- Ti3Ta5C4 (No. 156), uniaxial strain ε = -1% along [0001]: PBEsol mean lateral strain ε_lat 0.223 %
- HfZr2CN2 (No. 156), uniaxial strain ε = +2.4% along [0001]: PBEsol mean lateral strain ε_lat -0.605 %
- Pb3SnSeTe3 (No. 123), uniaxial strain ε = +0.5% along [110]: PBEsol mean lateral strain ε_lat -0.022 %
- CuFe5Se6 (No. 164), uniaxial strain ε = -1% along [11-20]: PBEsol mean lateral strain ε_lat 0.337 %
- GaAlP2 (No. 156), uniaxial strain ε = -3% along [11-20]: PBEsol mean lateral strain ε_lat 0.705 %
- BaSr2O3 (No. 164), uniaxial strain ε = -3% along [0001]: PBEsol mean lateral strain ε_lat 0.890 %
- T2-V5B2Si, uniaxial strain ε = +1% along [110]: r2SCAN mean lateral strain ε_lat -0.211 %
- Hf3ZrO8 (I-42m), +2% uniaxial strain along [001]: PBEsol mean lateral strain ε_lat -0.218 %
- CdZn4S4Se (No. 160), uniaxial strain ε = -3.6% along [11-20]: PBEsol mean lateral strain ε_lat 1.086 %
- monoclinic WO3 (No. 14), uniaxial strain ε = -0.8% along [001]: PBE (remark: doubtful: the cells may differ in a second way, such as a distortion that only some of them made, so their differences needn't come from the stated change) mean lateral strain ε_lat 0.054 %
- C36 NbCo2 (P63/mmc), +0.8% uniaxial strain along [1-100]: r2SCAN mean lateral strain ε_lat -0.222 %
- PdAuSn2 (No. 164), uniaxial strain ε = +1% along [0001]: PBEsol mean lateral strain ε_lat -0.354 %
- TiNiCu (No. 107), uniaxial strain ε = -1% along [110]: LDA mean lateral strain ε_lat 0.229 %
- Ti3NbCo8 (No. 115), uniaxial strain ε = -2% along [110]: PBEsol mean lateral strain ε_lat 0.654 %
- Hf2NbTiO8 (No. 111), uniaxial strain ε = +1.6% along [001]: PBE mean lateral strain ε_lat -0.412 %
- Zr4Al3C6 (No. 194), uniaxial strain ε = -1.5% along [0001]: r2SCAN mean lateral strain ε_lat 0.270 %